1. Rh2NbGa (I4/mmm), (213) surface: r2SCAN specific surface energy 2.22 J m⁻²
2. Pd2Sb (I4/mmm), (213) surface: r2SCAN (remark: perhaps lowered by a distortion) specific surface energy 0.90 J m⁻²
3. Al3 Co1 Hf2 (11$\bar{2}$0) surface (P6$_3$/mmc): r2SCAN specific surface energy 1.99 J m⁻²
4. In3 Pd2 Sc3 (P$\bar{6}$2m), neutral scandium vacancy: r2SCAN change in net spin moment caused by a single vacancy 0.00 Bohr magnetons
5. In2 O7 V2 (P$\bar{1}$): r²SCAN+U (remark: the magnetic order is undecided) net magnetic moment μ 0.18 μB per atom
6. CrSnSbO6 (P42nm), (110) surface, slab: large: learned potential, on a structure that it relaxed and DFT didn't CO adsorption energy from a machine learning potential (structure relaxed with that potential, not DFT) -1.17 eV
7. monoclinic SrBiO$_3$ (010) surface: r2SCAN (remark: about 0.4 eV less on a face of like energy) E$_{vac}$ − E$_{CBM}$ (semilocal DFT) 4.16 eV, semilocal IP 4.88 eV
8. B2 Nb3 (P4/mbm), cobalt dissolved at low concentration: r2SCAN enthalpy of dissolution per Co atom 0.60 eV, solution enthalpy ΔH$_{sol}$ of Co at the solid solubility limit 0.69 eV, lattice volume change per dissolved cobalt atom -5.9 Å³
9. CaTm2Se4 (Pnma): HSE06 (remark: 4f levels left out) calculated E$_g$ 1.98 eV
10. Sb2 Sc5 Te2 (112) surface (Cmce): r²SCAN+rVV10 specific surface energy 1.01 J m⁻²
11. Al23 Bi1 In8 P32 (P$\bar{4}$2m), carriers: holes: HSE06 with spin-orbit coupling where it matters, averaged at 300 K, over all directions direction-averaged hole mass from HSE06 1.32 mₑ
12. AgBi5Nb4O18 (Cm): r2SCAN mean atomic volume 13.7 Å^3/atom
13. PdAu6Zn2 (P42/mnm), (301) surface: RPBE ΔE_H (RPBE) 0.04 eV, *OOH adsorption energy ΔE from RPBE 3.941 eV, RPBE adsorption energy of H relative to that of OOH -3.90 eV
14. TiMoB2 (Amm2), (111) surface: r2SCAN specific surface energy 3.21 J m⁻²
15. Cs3 Cu1 S2 (R$\bar{3}$c): the study of doping limits (r²SCAN+rVV10, against HSE06's band edges) p-type doping limit above the VBM 0.18 eV
16. YSiO (P4/nmm): PBEsol bulk modulus B$_0$ 98 GPa